DFT results

Formula & Symmetry & System & Method & Remark & Substitutional energy [eV] \\
\hline
AlRhY$_{4}$ & F$\bar{4}$3m & point defect $\mathrm{Tl_{Al}}$, 1 in 4 & DFT (r2SCAN) & - & -0.1 \\
tetragonal TiSrO$_{3}$ & I4/mcm & point defect $\mathrm{Ag_{Ti}}$, 1 in 8 & optB86b-vdW & doubtful: it includes the strain energy of another functional's geometry & 11.0 \\